Computed values

Within DFT-r2SCAN, KRb2SnPbCl8 (space group P-1) is found to have a volume per atom of 41.3 Å^3/atom. Zr2TaNb2Fe (space group C2/m) was studied in BEEF-vdW, where its theoretical E_gap equals 0.00 eV. La8RuIrPt2 (space group P2/m) was studied in HSEsol, where its average DOS within approximately ±0.4 eV of the Fermi level equals 0.674 states/eV per atom. Within HSE06+D3(BJ), a sheet of ZrSeTe (space group P63mc) (3 layers) is found to have a theoretical E_gap of 0.25 eV. The (11-20) surface of Sc3HfPd4 (space group R-3m) (6.9 Å film) was studied in DFT-r2SCAN, where its specific surface energy equals 1.33 J/m2. Within DFT-HSE06, TiV5W2 (space group I4/mmm) is found to have an average DOS within approximately ±0.4 eV of the Fermi level of 1.064 states/eV per atom. Within MACE-MPA-0 (machine-learned potential), CaZnO2 (space group P3121) is found to have a min. optical phonon freq. at Γ (imag. as negative) of 34.35 cm^-1. Within HSEsol, a (110) slab of CdSnSb2 (thickness: approx. 14 Å) is found to have an electron affinity χ of 4.33 eV. Ge on the As site (site 1 of 4) in In5GaAs4Sb2 (space group P3m1) (1 of 12 replaced) was studied in BEEF-vdW (remark: doubtful: it includes the strain energy of another functional's geometry), where its energy of substitution equals 1.02 eV. Within DFT-PBEsol, PdSeI2 (space group P-1) is found to have a volume per atom of 28.2 Å^3/atom. Within DFT-r2SCAN, a (001) slab of CaRhSn2 (thickness: approx. 15 Å) is found to have an E_vac − E_F of 4.09 eV. Within PET-OMat-S (machine-learned potential), the (100) surface of In2Ga2S5Se (space group C2) (9.3 Å film) (remark: doubtful: the cells may differ in a second way, such as a distortion that only some of them made, so their differences needn't come from the stated change) is found to have a specific surface energy of -0.12 J/m2. Ge on the Sn site in Ag2MnSnS4 (space group I-4) (1 of 4 replaced) was studied in revPBE0, where its theoretical largest E_g near the Fermi energy equals 2.749 eV, its theoretical gap between the highest occupied and lowest unoccupied levels equals 2.749 eV, its net spin magnetisation per cell equals 0.000 μ_B and its highest spin moment of any atom equals 4.496 μ_B. In experiments on undoped Ag2MnSnS4 (monoclinic), the band gap is 2.0 eV. Within MACE-MPA-0 (machine-learned potential), KNa3O2 (space group Imma) is found to have a transverse acoustic velocity v_T in polycrystalline form of 2.784 km/s and a Debye temperature from elastic wave velocities of 344.6 K. A (1 0 0) slab of Sr2Pt2Pd2P3 (space group I-4m2) (film 6.3 angstroms in thickness) was studied in r2SCAN+D3(BJ)-ATM (remark: doubtful: it includes the strain energy of another functional's geometry), where its specific surface energy equals 1.40 J/m2. wolframite-type scandium orthoniobate was studied in MACE-MPA-0+D3(BJ) (machine-learned potential), where its E_form equals -3.22 eV per atom. A (0 1 0) slab of YAsS (space group Pnma) (film 9.4 angstroms in thickness) was studied in DFT (LDA) (remark: doubtful), where its E_vac − E_F equals 4.70 eV. Within DFT-PBEsol, Pt2AuPd5 (space group I4/mmm) is found to have a volume per atom of 14.9 Å^3/atom. A (11-20) slab of CsTlTe (space group P3m1) (film 9.9 angstroms in thickness) was studied in DFT-r2SCAN, where its ionization potential (IP) equals 3.78 eV. Within DFT-r2SCAN, chalcopyrite zinc germanium diphosphide is found to have a lattice constant a of 5.451 Å and a unit-cell edge length c of 10.72 Å. In the lab, it shows a = 5.463, c = 10.74 Å (chalcopyrite, 298 K). A 2D form of ZrS2IBr (space group P-1) (1-layer slab) was studied in rev-vdW-DF2, where its electron affinity χ equals 4.75 eV. A neutral Ge-on-Ir antisite (10-fold site) in TiIrGe (space group P-62c) (36-atom cell, from the pure elements) was studied in PET-MAD-S 1.6 (machine-learned potential), where its formation enthalpy equals 1.87 eV. Within AK13, chalcopyrite zinc silicon diphosphide is found to have a theoretical E_gap of 2.32 eV. In the lab, it shows a band gap of 2.15 eV (chalcopyrite, single crystal, 77 K, pseudodirect, lowest of three valence bands, polarized optical absorption). Au on the Ni site in VNi (space group P4/nmm) (1 of 16 replaced) was studied in AM05 (remark: doubtful: it includes the strain energy of another functional's geometry), where its energy of substitution equals 0.69 eV. A (10-10) slab of La3CoAl3Sn2 (space group P-62m) (film 6.4 angstroms in thickness) was studied in HSE12s, where its E_vac − E_F equals 3.57 eV. A (100) slab of Tl2HSBr (approximately 12 Å thick, indexed in the unit cell of the ordered structure) was studied in DFT-PBEsol, where its electron affinity χ equals 3.03 eV. fluorite-type PtAl2 (space group Fm-3m) was studied in r2SCAN+SOC, where its average DOS within approximately ±0.4 eV of the Fermi level equals 0.379 states/eV per atom. Within DFT-r2SCAN, TiNb2Mo4Ag (space group C2/m) is found to have a volume per atom of 16.4 Å^3/atom. Re2S3Te (space group P-1) was studied in HSE06+D3(BJ), where its theoretical largest E_g near the Fermi energy equals 1.498 eV and its theoretical gap between the highest occupied and lowest unoccupied levels equals 1.498 eV. Within HLE17, a (10-10) slab of GaAl5 (space group P-3m1) (film 4.9 angstroms in thickness) is found to have an average DOS within approximately ±0.2 eV of the Fermi level of 0.509 states/eV per atom. Within PET-MAD-S 1.6 (machine-learned potential), a (0 0 1) slab of La5PSb4 (space group I4/mmm) (film 15.9 angstroms in thickness) is found to have a specific surface energy of 0.53 J/m2. A (10-10) slab of SrIn5 (space group P6/mmm) (film 4.5 angstroms in thickness) was studied in DFT-r2SCAN, where its theoretical E_gap equals 0.00 eV.